Simulation summary

crystal & space group & case & theory & remark & result \\
\hline
TiCu2P & I41/amd & - & DFT-r2SCAN & - & d$_{NN}$(Cu–P) 2.37 Å; d$_{NN}$(Ti–P) 2.49 Å \\
AgO$_{3}$Ta & #161 & electrons in the conduction band & HSE06 with spin–orbit coupling & - & 600 K Seebeck coefficient when doped to 1e+18 carriers per cubic centimeter -691 uV/K; 600 K Seebeck coefficient when doped to 1e+19 carriers per cubic centimeter -493 uV/K; 600 K Seebeck coefficient when doped to 1e+20 carriers per cubic centimeter -298 uV/K; 600 K Seebeck coefficient when doped to 1e+21 carriers per cubic centimeter -118 uV/K \\
Bi$_{3}$InTe$_{6}$ & #160 & at 300 kelvin & r2SCAN+rVV10 & - & phonon thermal conductivity 0.74 W/(m K); lattice contribution to thermal conductivity in the isotopically pure limit 0.75 W/(m K); lattice thermal conductivity κ$_{L}$ for 100 nm grains 0.62 W/(m K); lattice component of thermal diffusivity 0.62 mm²/s; isochoric heat capacity Cv 1.20 MJ/(m³ K); heat-capacity-weighted anharmonic linewidth (% of frequency) 4.7 \\
Ba2AuSb & Fm-3m & - & r2SCAN and r2SCAN+rVV10 & - & static dielectric constant ε$_{0}$ 26.0 \\
monoclinic Cl$_{3}$Cr & - & - & r2SCAN+U+rVV10 & - & d$_{NN}$(Cr–Cl) 2.35 Å \\
Cu2MoS4 & P-42m & - & r2SCAN+rVV10 & - & rms thermal displacement of Cu atoms parallel to c at 298 K 0.149 Å; root mean square atomic displacement (Cu, ⊥ c, 298 K) 0.108 Å; rms thermal displacement of Mo atoms parallel to c at 298 K 0.118 Å; root mean square atomic displacement (Mo, ⊥ c, 298 K) 0.079 Å; rms thermal displacement of S atoms parallel to c at 298 K 0.129 Å; root mean square atomic displacement (S, ⊥ c, 298 K) 0.108 Å \\
Bi2Te2Se & P21/m & electrons & HSE06 with spin–orbit coupling & - & 900 K Seebeck coefficient when doped to 1e+18 carriers per cubic centimeter -141 uV/K; 900 K Seebeck coefficient when doped to 1e+19 carriers per cubic centimeter -151 uV/K; 900 K Seebeck coefficient when doped to 1e+20 carriers per cubic centimeter -190 uV/K; 900 K Seebeck coefficient when doped to 1e+21 carriers per cubic centimeter -73 uV/K \\
Al$_{3}$Fe & #136 & - & r2SCAN with spin–orbit coupling & The undoped crystal's own electrons and holes change the coefficient by 10 μV/K or more up to 10¹⁸ per cm³ at 300 K, up to 10¹⁹ at 600 K and up to 10²⁰ at 900 K, and the second set's often at heavier doping and lower temperature too. Those values hang on the gap, and on giving electrons and holes the same relaxation time. HSE06 gives these bands a gap of 0.65 eV & undoped conductivity σ divided by scattering time τ at 300 K 0.014 ×10¹⁸ per Ω m s; undoped conductivity σ divided by scattering time τ at 600 K 0.54 ×10¹⁸ per Ω m s; undoped conductivity σ divided by scattering time τ at 900 K 2.2 ×10¹⁸ per Ω m s \\